compound & symmetry & case & functional & remark & computed band-gap energy [eV] & experimental value \\
\hline
AlB4NSb4 & R3m & at 5 GPa & DFT-PBEsol & doubtful: it relaxed to a cell whose proportions differ from the given one's by over 8% & 0.00 & - \\
InGa3SbAs3 & P1 & on the lattice of InAl3SbAs3 & hybrid DFT (HSE06) & - & 0.62 & - \\
La8Sb3As2S3 & C2/m & -1% uniaxial strain along [001] & hybrid DFT (HSE06) & - & 0.00 & - \\
YTiTa2O8 & I-4 & - & hybrid DFT (HSE06) & - & 2.99 & - \\
C10H6B2F4N4 & C2/m & at 6 GPa & rVV10 & - & 3.26 & - \\
MgBeZn2Se4 & I-42m & - & rMS-RPBEl & - & 2.40 & - \\
Hf3Zr2TiPd6 & Cmm2 & - & DFT-PBEsol & - & 0.00 & - \\
Zn6SSe2Te3 & Pm & +3% biaxial strain in the (001) plane & HSE06@PBE & - & 1.77 & - \\
AgHgSI & Pmma & - & LMBJ & - & 2.13 & - \\
RuCoAg2Al6 & P3m1 & - & DFT-PBEsol & - & 0.00 & - \\
TiSn3S8 & P3m1 & - & PBE0-1/3 & - & 2.71 & - \\
C6H6N4O2 & P-1 & -2% biaxial strain in the (100) plane & HISS & - & 4.62 & - \\
ScInS2 & R3m & at 2 GPa & M06-SX & - & 0.94 & - \\
ReAu3Cu & C2/c & -3% biaxial strain in the (100) plane, other dimensions held & hybrid DFT (HSE06) & - & 0.00 & - \\
FeSi2 & Cmce & -2% biaxial strain in the (010) plane & DSH & - & 1.53 & unstrained FeSi2 (β, Cmce): band gap = 0.86 eV (quasidirect) \\
Al2Zr2TeSe & P4mm & +2% biaxial strain in the (110) plane & DFT-PBEsol & - & 0.00 & - \\
Fe5Co6In & Immm & -0.8% biaxial strain in the (001) plane & hybrid DFT (HSE06) & - & 0.00 & - \\
BeCdHg4Zn2Te8 & Cm & at 4 GPa & DFT (LDA) & doubtful: the gap is so narrow that the bands may be crossed or inverted & 0.05 & - \\
Cu2BiSbS2F4 & Amm2 & - & hybrid DFT (HSE06) & - & 3.02 & - \\
Tl2GeI4 & I4/mmm & on the lattice of Cs2GeI4 & hybrid DFT (HSE06) & - & 1.21 & - \\
Ti3Pt2Cu2Al & Pmm2 & - & BLYP & - & 0.00 & - \\
GeSi5 & P2/c & +1% biaxial strain in the (001) plane & DFT (LDA) & - & 0.37 & - \\
Zn5S3Se2 & R3m & -2.25% uniaxial strain along [0001] & AM05 & - & 1.55 & - \\
Ga3BN3P & Cm & - & hybrid DFT (HSE06) & doubtful & 0.51 & - \\